{"formula": "tetragonal Cu2BeGeS4", "sg": "I-42m, No. 121", "xc": "an optimally tuned hybrid with spin-orbit coupling", "computed E_gap [eV]": 1.71}
{"formula": "orthorhombic YAgS2", "sg": "Pnma, No. 62", "xc": "HSE06 hybrid DFT", "computed E_gap [eV]": 3.16}